| Crystal | Space group | Case | Functional | Remark | Result |
|---|---|---|---|---|---|
| Ti6PdBi | Pm-3 | neutral Pd vacancy, 32-atom cell | HSE06 | - | density of states within about 0.4 eV of the Fermi energy 0.787 states/eV per atom |
| MgMoPd6 | P4/mmm, tetragonal | neutral magnesium vacancy defect (v_Mg), 32-atom cell, from the pure elements | r2SCAN+SOC | doubtful: it includes the strain energy of another functional's geometry | defect formation enthalpy ΔH_f 3.01 eV |
| zircon-type LuVO4 | - | sodium atom occupying a vanadium lattice site (Na_V), 1 in 6 | r2SCAN | - | total magnetization of the cell 4 μB; largest local spin magnetic moment μ_spin 0.779 μB |
| tetragonal PbTiO3 | P4mm | - | HSE06 | - | calculated largest gap near E_F 3.208 eV; calculated E_LUMO − E_HOMO 3.208 eV |
| Au8Ag3Ga2 | Cmmm | (110) surface, 13.9 Å film | PBEsol | - | density of states within about 0.2 eV of the Fermi energy 0.262 states/eV per atom |
| Sr4Pd5Zn3 | P-6m2 | - | r2SCAN | - | density of states within about 0.4 eV of the Fermi energy 0.364 states/eV per atom |
| SrFeO2Cl(010) surface | C2/m, monoclinic | 7.8 Å film | PBEsol | not the ground state | largest local spin magnetic moment μ_spin 3.414 μB |
| Hf2ZrTiSe8 | P1, triclinic | chlorine atom occupying a selenium lattice site (Cl_Se) (site 4 of 8), 1 in 16 | r2SCAN+D3(BJ) | - | a-axis lattice constant 3.693 Å; unit cell dimension b 6.399 Å; lattice parameter c 12.86 Å; doped-site bond distance d_avg, averaged over the 3 nearest neighbours 2.661 Å; ΔV_atom/V_atom -0.885 % |
| Ca2TiPt3Si4 | P-4m2, tetragonal | - | LDA | - | density of states within about 0.4 eV of the Fermi energy 0.484 states/eV per atom |
| Mg4Bi3 | I-43d, cubic | - | HSE06 | - | density of states within about 0.4 eV of the Fermi energy 0.464 states/eV per atom |
| Sn3SiSe8 | C222, orthorhombic | - | HSE06 | - | calculated energy gap 0.89 eV |
| ScZnGaAl | Pmmm | Ti substituting for Sc, 1 in 8 | HSE06 | - | density of states within about 0.4 eV of the Fermi energy 0.254 states/eV per atom |